Simulation summary

InP (F-43m), ordered alloy with Mn on 1 of 8 In sites, neutral In7MnP8 cell of symmetry F-43m by r2SCAN -> lattice constant a$_{avg}$ expressed for the parent unit cell 5.857 angstrom, local magnetic moment on Mn 3.86 μ_B